crystal  space group  case  functional  remark  result
SiO2(101) (α-cristobalite, single SiOH: 4.9 nm⁻²)  -  surface O atom (bonded to H and Si, and to Ga of the adsorbate; donating an H bond to O; 0.1 Å below the adsorbate-free surface's top heavy atom) beside the adsorbed product of the step O-H* + GaEt3 → O-GaEt2* + C2H6, coverage 0.61 per nm²  HSE06 ΔSCF on r2SCAN+rVV10 geometries  its lab check passed, but had no case like this; the product may have lower forms  O 1s binding energy (referenced to the vacuum level of the adsorbate-free surface, calibrated to one measured line) 539.07 eV; O 1s binding energy shift relative to the substrate peak 1.12 eV
ZnInGaO4  R3m  Si at an interstitial site (Si_i)  HSE06  this charge state isn't settled  d_min(Si–O), q = +2 1.70 Å